crystal, symmetry, system, functional, average DOS within approximately ±0.2 eV of the Fermi level [states/eV per atom]
Y3PdAg2, P-3m1, on the lattice of Y3PdZn2, r2SCAN, 0.604